Computed values

At the optB86b-vdW on r2SCAN geometries level, Pt migration by the vacancy mechanism in RhSi (Pnma) (on Rh's site, paired with a vacancy of Rh, axes b < a < c) (remark: not checked against measurements; activation energies built on it missed their lab check) shows a migration barrier Em (∥ [010]) of 2.85 eV, an upper bound on the migration barrier within the (001) plane of 2.91 eV, an upper bound on the migration barrier for three-dimensional diffusion of 3.25 eV and an energy of the highest solute–vacancy exchange transition state above the lowest-energy solute–vacancy pair of 2.85 eV. According to r2SCAN+rVV10, a C atom (bonded to H and C, and to 3 Cu of the surface; one of 2 alike) of intact adsorbed C2H2 on uncovered (111) face of copper (adsorbed at a surface density of 1.14 × 10¹⁴ per cm²) has a d_C-H of 1.09 angstrom, a C–C bond length of 1.37 angstrom, a smallest r(C–Cu) to a substrate atom of 2.02 angstrom, a maximum C–Cu bond distance to the substrate of 2.09 angstrom and a height along the surface normal, measured from the adsorbate-free slab's topmost heavy atom of 1.5 angstrom. According to rev-vdW-DF2, the elementary step CH₂NH* → CHNH* + H* on D0₂₃-type ZrAl₃(110) with Al termination (remark: not checked against measurements) has a reaction energy for separately adsorbed reactants and products of 0.04 eV. According to TASK on r2SCAN+rVV10 geometries, F-substituted 2H-MoSe₂ (P63/mmc, 1% of Se replaced, N_F = 3.2×10²⁰ cm⁻³) (bulk vdW solid, neutral dopant array, undoped-host lattice parameters from r2SCAN+rVV10, site point group m, SOC off) (remark: not checked against measurements; another form is close in energy, and other methods may prefer it) has an energy of the conduction valley at 0.25 of the way from K to H relative to the band edge in the undoped host of 0.033 eV, a doping-induced change in the separation from the CB minimum of the conduction valley at 0.25 of the way from K to H of -0.022 eV, a depth of the K valence valley below the VBM, undoped host of 0.329 eV and a doped-minus-undoped depth of the valence valley at K below the valence band edge of 0.002 eV.